CsCuTe [P6_3/mmc]
functional: HSE03
theoretical smallest valence-to-conduction band gap at the same k-point: 1.304 eV

TiZnNi6 [Cmmm]
functional: DFT-r2SCAN
mass density: 8.603 g/cc
average distance from each atom to its closest neighbor: 2.497 Å
a-axis lattice constant: 5.088 Å
lattice parameter b: 6.957 Å
lattice constant c: 5.076 Å
mean Zn-site bond distance (CN = 12): 2.509 Å

NaGaO2 [R-3m], (0001) biaxial strain, ε = +2%
functional: DD-RSH-CAM
theoretical smallest valence-to-conduction band gap at the same k-point: 6.813 eV

YAg5Sb [P4/mmm]
functional: DFT-r2SCAN
ΔE_f: 0.0 eV per atom

Li3CoO4 [Cmmm]
functional: DFT-PBEsol
remark: not the ground state
ΔE_f: -1.5 eV per atom

CsCuAlF6 [C2], with the lattice vectors of CsAgAlF6
functional: DFT-r2SCAN
maximum site-projected spin moment: 0.786 μB

Ba2IrZnO6 [Fm-3m], at 3 GPa
functional: PBEsol+SOC
remark: not the ground state
net magnetic moment μ: 0.0 Bohr magnetons per atom

AgInSn [R-3m], with the lattice vectors of AgAuSn
functional: DFT-PBEsol
ρ_0 × λ (∥ c): 9.824 10⁻¹⁶ Ω m²